1. bismuth oxide fluoride (space group Pnma): r²SCAN+rVV10 heat of formation -2.00 eV/atom
2. Sr5Ag6Te2 (space group R-3m): GGA-PBE heat of formation -0.72 eV/atom